DFT results

compound  case  theory  remark  result
bare Ge(100) p(2×2) surface with tilted dimers  surface Ge atom (bonded to 3 Ge, and to O of the adsorbate; 0.7 Å below the adsorbate-free surface's top heavy atom) beside intact adsorbed EtCOOH, adsorbate coverage of 0.78 per nm²  r²SCAN on r²SCAN+rVV10 geometries  -  initial-state Bader charge of Ge (no core hole) 0.31 e; final-state Bader charge of Ge, including the core-hole charge 0.13 e
PbTiO₃(001) thin-film capacitor (polar tetragonal P4mm phase) with Co-terminated CoAl(001) electrodes at zero bias (short circuit)  16 cation planes thick, ending in TiO₂ below and PbO above, CsCl-type CoAl strained to fit the film, abrupt single-domain model  RPBE on r²SCAN+rVV10 geometries  not checked against measurements; carriers spilled into the film in r2SCAN+rVV10, so barriers and fields reflect a pinned band edge, not the interface; sensitive to spin  up-minus-down polarization difference in n-type SBH, averaged over both electrodes 0.16 eV